First-principles data

Within r2SCAN, CaScB3O7 [P21] is found to have a K0 of 207 GPa.
In4S3 [Pnnm, no. 58] was studied in r2SCAN, where its K0 equals 30 GPa.
Within r2SCAN, Cd3Ga2As2Se2S [Cm, no. 8] is found to have a K0 of 59 GPa.
Within r2SCAN, Au7InGa3Rh3O14 [R3, no. 146] is found to have a K0 of 175 GPa.